rVV10 gives a nanosheet of Sb$_{2}$SSeI$_{2}$ (space group Pm, No. 6) (layer count 3) (remark: doubtful) a valence band maximum below the vacuum level of 5.48 eV.
DFT-HSE06 gives a substitutional Ge impurity at the Al site ($\mathrm{Ge_{Al}}$) (site 2 of 3) in Al$_{3}$Ga$_{2}$N$_{2}$P$_{3}$ (space group P1, No. 1) (1/9 substitution) (remark: doubtful: it includes the strain energy of another functional's geometry) a substitution energy of 2.47 eV.
DFT-HSE06 gives Zn substituting for Sn in SrCaNi4Sn2 (space group P-6m2) (12.5% Zn) a density of states within about 0.4 eV of the Fermi energy of 0.466 states/eV per atom.
r2SCAN+rVV10 gives a neutral Sn vacancy ($\mathrm{V_{Sn}}$) in ZrSnO$_{3}$ (space group R-3, No. 148) (40-atom host supercell) an average nearest-neighbor outward relaxation at the defect site of 0.282 Å and a displacement d$_{max}$ of the most displaced host atom of 0.405 Å.
DFT-PBEsol gives PbAgNaSe$_{2}$ (space group P2/c, No. 13) a formation energy of -0.48 eV atom⁻¹.
DFT (LDA) predicts that ellisite (Tl3AsS3) (space group R3m) has a theoretical energy gap of 0.95 eV.
r2SCAN+SOC predicts that Hf substituting for Ta (site 2 of 3) in ZrTaC2 (space group P3m1) (1 in 9) (remark: doubtful: it includes the strain energy of another functional's geometry) has a substitution energy of -0.88 eV.
r2SCAN+SOC predicts that RhMo$_{2}$Ti$_{2}$(110) (space group I4/mmm, No. 139) (8.8 Å thick) (remark: doubtful: it includes the strain energy of another functional's geometry) has a surface energy σ of 2.54 J/m^2.